Task: estimate the r2SCAN result for Mn6FeRu [Cmmm].
Answer: local magnetic moment on Fe 2.64 μ_B and local magnetic moment on Ru 0.33 μ_B

Q: What does r2SCAN+rVV10 give for Au1 Bi1 Mg1 Te3 [P2$_{1}$/m, monoclinic]?
A: The heat of formation is -0.37 eV/atom.

Q: What does r2SCAN give for Al2 Ge1 Mn1 [Cmcm, orthorhombic]?
A: The bulk modulus B$_{0}$ is 100 GPa.

Task: estimate the r2SCAN+U result for Co2 F8 Mg1 Na1 [Cmmm, orthorhombic].
Answer: DOS effective mass m$_{d}$* of the conduction band 20 m_e, 300 K effective density of conduction-band states N$_{C}$ 2.3e+21 per cm³, energy offset of the next same-spin conduction band 2.13 eV, valence band DOS mass 25 m_e, hole effective density of states (Nv) at 300 K 3.1e+21 per cm³ and valence-band separation E$_{v1}$ − E$_{v2}$ within the VBM spin channel 1.23 eV

Task: estimate the r2SCAN result for Sr2ZnPtO6 [P21/c].
Answer: magnitude of the spin contribution to the platinum magnetic moment in the presence of SOC 0.46 μ_B, magnitude of the spin contribution to the oxygen magnetic moment in the presence of SOC 0.14 μ_B and net spin moment μ$_{S}$ from a spin-orbit calculation 1.56 μB per formula unit

Q: What does r2SCAN + spin-orbit coupling give for Ca2 O5 W1 [Pnma, orthorhombic]?
A: The r2SCAN E$_{g}$ w/ SOC is 3.11 eV.

Q: What does r2SCAN give for Al3 La3 Mn1 Si2 [P$\bar{6}$2m, hexagonal]?
A: The plasma energy ħω_p is 1.84 eV, the root mean square (RMS) electron velocity on the Fermi surface is 2.74 ×10⁵ m/s and the resistivity–mean free path product (ρλ) is 42.5 ×10⁻¹⁶ Ω m².

Task: estimate the r2SCAN result for Mg17 Sr2 [P6$_{3}$/mmc, hexagonal].
Answer: bare Drude plasma energy 3.64 eV, smallest eigenvalue of the unscreened plasma frequency tensor 3.51 eV, lowest plasmon energy ħω_pl 10.37 eV, −Re(ε)/Im(ε) at a wavelength of 633 nm 1.6, α$_{s}$ (opaque sample) 19 % and T$_{vis}$ of a 10 nm film 24 %

Q: What does r2SCAN give for Co1 Pt1 Rh4 [P4/mmm, tetragonal]?
A: The intensity reflection coefficient at 450 nm is 73 %, the intensity reflection coefficient at 550 nm is 78 %, the intensity reflection coefficient at 633 nm is 78 % and the intensity reflection coefficient at 650 nm is 78 %.

Task: estimate the r2SCAN+rVV10 shifted to the HSE06 gap result for Ag1 C6 F5 [Cmcm, orthorhombic].
Answer: direct optical absorption onset E$_{onset}$ at 1 μm⁻¹ 4.53 eV, calculated absorption onset energy minus bandgap 0.53 eV, direct optical absorption onset E$_{onset}$ at 10 μm⁻¹ 4.61 eV, direct contribution to the absorption coefficient at 589 nm 0.00 per μm and ideal PCE at 0.5 μm absorber thickness (direct transitions only) 0.0 %

Q: What does r2SCAN+U give for Cr2 K1 O4 [P2/m, monoclinic]?
A: The principal component of the electric field gradient at the potassium site is -4.92 ×10²¹ V/m², the quadrupole asymmetry parameter for potassium is 0.61, the size of the K NMR quadrupolar coupling C$_{Q}$ is 7.17 MHz and the highest nuclear quadrupole resonance frequency of potassium is 3.80 MHz.

Q: What does r2SCAN give for Cu1 Pt1 Sc1 [Cmcm, orthorhombic]?
A: The density is 10.3 g cm⁻³.

Q: What does r2SCAN give for Ag6 Ga5 Mg1 [C2/m, monoclinic]?
A: The bare Drude plasma energy is 7.15 eV, the smallest eigenvalue of the unscreened plasma frequency tensor is 6.37 eV, the lowest plasmon energy ħω_pl is 10.01 eV, the −Re(ε)/Im(ε) at a wavelength of 633 nm is 1.4, the α$_{s}$ (opaque sample) is 17 % and the T$_{vis}$ of a 10 nm film is 20 %.

Q: What does r2SCAN+rVV10 shifted to the HSE06 gap give for C21H21ClO3Sn [R3]?
A: The ordinary index n$_{o}$ at 589 nm (E ⊥ c) is 1.81 and the index of refraction along c at a wavelength of 589 nm is 1.83.

Task: estimate the r2SCAN result for MoPd12Sn3 [P4/mmm].
Answer: density of states at the Fermi level with spin-orbit coupling 0.33 per eV per atom

Task: estimate the r2SCAN result for Y6PSe2S3 [C2/m].
Answer: wavelength of the dip in R(λ) 450 nm and reflectance at the dip 8 %

Q: What does r2SCAN+rVV10 give for C8H5F3N2 [P32]?
A: The hull distance is 294 meV atom⁻¹, the crystal binding energy relative to isolated atoms is 5.14 eV/atom and the density is 1.68 g cm⁻³.

Q: What does r2SCAN give for Hf3 In2 Zn1 [P4/mmm, tetragonal]?
A: The plasma energy ħω_p is 3.92 eV, the root mean square (RMS) electron velocity on the Fermi surface is 4.79 ×10⁵ m/s, the resistivity–mean free path product (ρλ) is 16.6 ×10⁻¹⁶ Ω m², the minimum unscreened plasma frequency is 1.98 eV, the plasma frequency along the direction where it is highest is 4.59 eV and the figure of merit ρλ along the optimal transport axis is 12.2 ×10⁻¹⁶ Ω m².

Task: estimate the r2SCAN result for Pd4 Pt1 Ti2 [C2/m, monoclinic].
Answer: heat of formation -0.69 eV/atom

Task: estimate the r2SCAN result for La1 Mg4 Y5 [P4/mmm, tetragonal].
Answer: local magnetic moment on La 0.05 μ_B

Q: What does r2SCAN give for Ca3 Ge4 Ru2 [C2/m, monoclinic]?
A: The elastic constant C$_{46}$ is 5.2 GPa.

Task: estimate the r2SCAN result for Cu2 Pt1 Y6 [Immm, orthorhombic].
Answer: plasma energy ħω_p 1.79 eV, root mean square (RMS) electron velocity on the Fermi surface 1.83 ×10⁵ m/s, resistivity–mean free path product (ρλ) 30.7 ×10⁻¹⁶ Ω m², minimum unscreened plasma frequency 1.56 eV, plasma frequency along the direction where it is highest 2.07 eV and figure of merit ρλ along the optimal transport axis 23.0 ×10⁻¹⁶ Ω m²

Task: estimate the r2SCAN result for Au1 In4 Pt2 [R$\bar{3}$m, rhombohedral].
Answer: number of 5d electrons per platinum atom in filled states 9.1, centre of gravity of the occupied Pt 5d states with respect to the Fermi energy -3.38 eV, number of 5d electrons per gold atom in filled states 9.6, centre of gravity of the occupied Au 5d states with respect to the Fermi energy -4.75 eV, number of 5s electrons per indium atom in filled states 1.2 and centre of gravity of the occupied In 5s states with respect to the Fermi energy -5.57 eV

Task: estimate the HSE06 result for Ag2 F6 Ir1 [P4$_{2}$/mnm, tetragonal].
Answer: calculated band gap 1.75 eV

Task: estimate the r2SCAN+rVV10 result for Ag1 I6 Li2 Sc1 [R3, rhombohedral].
Answer: heat of formation -1.16 eV/atom

Task: estimate the r2SCAN result for Ge1 Pt1 Sr1 [I4$_{1}$md, tetragonal].
Answer: bare Drude plasma energy 2.37 eV, lowest plasmon energy ħω_pl 12.93 eV, −Re(ε)/Im(ε) at a wavelength of 633 nm 0.39, α$_{s}$ (opaque sample) 47 %, T$_{vis}$ of a 10 nm film 42 % and spectral extent of optical hyperbolicity 0.00 eV

Task: estimate the r2SCAN+U result for Ba8 O22 V7 [C2/m, monoclinic].
Answer: magnetization M 0.19 μB/atom

Q: What does r2SCAN give for As2 Cs2 Ni1 [Cmcm, orthorhombic]?
A: The r2SCAN band gap without spin-orbit coupling is 0.55 eV.

Q: What does r2SCAN give for Ir1 N1 Ti3 [Imma, orthorhombic]?
A: The average QTAIM charge of Ti is 1.52 e, the average QTAIM charge of Ir is -2.67 e and the average QTAIM charge of N is -1.91 e.

Task: estimate the r2SCAN+rVV10 result for Br12 Mn1 Tb7 [R$\bar{3}$, rhombohedral].
Answer: AFM transition temperature T$_{N}$ with 4f local moments omitted 19 K, T$_{MF}$ (4f moments excluded) 26 K, Curie-Weiss temperature Θ$_{CW}$ (4f moments not included) -26 K and magnon band width 6.8 meV

Task: estimate the r2SCAN+rVV10 result for Cs1 K1 Se3 Zr1 [C2/c, monoclinic].
Answer: average QTAIM charge of Cs 0.80 e, average QTAIM charge of K 0.80 e, average QTAIM charge of Zr 2.00 e and average QTAIM charge of Se -1.20 e

Q: What does r2SCAN give for half-Heusler VRuSb?
A: The elastic constant C$_{11}$ is 256 GPa, the elastic constant C$_{12}$ is 136 GPa and the elastic constant C$_{44}$ is 50.3 GPa.